| compound | method | remark | barrier to pass through the sheet from its deepest site [eV] |
|---|---|---|---|
| isolated Mn atom on defective free-standing ML 1T-SnS2 (one V_S, upper S sublayer) | HSE06+rVV10 on r2SCAN+rVV10 geometries | not checked against measurements; may not be converged; assumes that the spin changes freely; a lower state that displaces an atom of the sheet isn't counted | 1.84 |